Computed values

With HSE06-D3(BJ)//r²SCAN+rVV10 with a CCSD(T) cluster correction, we obtain for the etch step (*O)3Si(OH) + H2O(g) + H2O(g) → (*O)2Si(OH)2 + *OH + H2O(g) (H2O breaking the Si-O back bond, with a second H2O as the proton's relay) on α-cristobalite SiO2(101) with 4.9 NH2 per nm² (1.63 nm² cell) (remark: not checked against measurements; a better way to the gas may need less; the surface is metastable, as it has a lower form) a desorption energy of the gas-phase product of 0.34 eV. With RPBE//r²SCAN+rVV10, we obtain for the reaction O-H* + ZrCl4 → O-ZrCl3* + HCl (first ligand exchange) on chlorinated α-Al2O3(0001) (5.1 nm⁻² terminal Cl, 5.1 nm⁻² bridging OH) (1.37 nm² surface cell) (remark: not checked against measurements; includes a rearrangement after desorption) a desorption energy E_des of the gaseous product of -1.08 eV.